Compound	Case	Theory	Remark	Average M–O_2c bond length on the negative polar face [Å]	Average net Bader charge of O with 2 cation neighbors at the P− surface [e]	Average M–O_3c bond length on the negative polar face [Å]	Average net Bader charge of O with 3 cation neighbors at the P− surface [e]	d<sub>avg</sub>(OH–cation) for 2-fold coordination at the negative polar surface [Å]	Average net Bader charge of 2-fold cation-coordinated OH at the negative polar surface [e]
free-standing (001) slab of polar orthorhombic (Pca21) Hf<sub>0.5</sub>Zr<sub>0.5</sub>O<sub>2</sub> with 8 cation layers	polar axis c, Hf and Zr in alternate planes, with 1 × (OH⁻ added on the positive face and H⁺ added on the negative face) per 26 Å² cell	r2SCAN+rVV10	not checked against measurements	2.01	-1.24	2.17	-1.35	2.18	-0.68